Calculated properties

Ta3Mo in P4/nmm; r2SCAN meta-GGA; phonon-limited resistivity at 300 K 16.4 μΩ cm
In2AlP2Sb in P3m1; PET-MAD-S 1.6 (machine-learned potential); volume 26.9 Å³ per atom
LiO in C2/m, -2.4% uniaxial strain along [010]; r2SCAN meta-GGA; mean lattice thermal conductivity at 300 K 11.53 W/(m K); mean lattice thermal conductivity at 300 K with a single isotope of each element 11.63 W/(m K)
Al3BNP3 in Cm; SOGGA; lowest optical phonon at the zone centre (negative if imaginary) 91.45 cm⁻¹
ordered Mg0.25Cd0.75Ge2 in R-3m; mBEEF; density of states within about 0.4 eV of the Fermi level 0.276 states/eV per atom
P2SSe2 in Immm; DFT (PBEsol); volume 18.7 Å³ per atom
BaYSe2F in P4/mmm, under biaxial strain of -3% in the (001) plane; r2SCAN meta-GGA; lowest optical phonon at the zone centre (negative if imaginary) 43.73 cm⁻¹; mean electronic relative permittivity 5.146; long-wavelength refractive index (mean over directions) 2.268; birefringence (extraordinary less ordinary index) -0.326
CaAsPN4 in Cc; DFT (PBEsol); theoretical band gap 2.99 eV
CsCuC2 in P42/mmc, under uniaxial strain of +0.75% in the [110] direction; HSE06 hybrid DFT; theoretical smallest direct gap 2.857 eV
ordered Pd2Si0.5Ge0.5 in Imma; r2SCAN meta-GGA (remark: without LO-TO splitting); highest zone-center phonon 402 cm⁻¹
Nb3Ni in Pm-3n, using the Nb3Pt cell parameters; r2SCAN meta-GGA; magnetic moment 0.00 μB per atom
ScZrTaO6 in P42nm, under biaxial strain of -2.4% in the (001) plane; MACE-MPA-0+D3(BJ) (machine-learned potential); lowest optical phonon at the zone centre (negative if imaginary) 51.60 cm⁻¹
Rb3OI in Pm-3m; r2SCAN meta-GGA (remark: without LO-TO splitting); highest zone-center phonon 166 cm⁻¹
Zr2Ti3VC6 in P4/mmm; PET-MAD-S 1.6 (machine-learned potential); bulk modulus 226 GPa
MgHg2BeZn2S6 in Cm; r2SCAN+rVV10; hole mass (harmonic mean over directions) 0.499 m_e
ordered Ta0.5Nb1.5Ni in Fmm2; PBEsol+DMFT; largest lasting moment of a d shell in the paramagnet 0.133 μB; largest instantaneous moment of a d shell 1.752 μB; mass enhancement of the quasiparticles 1.135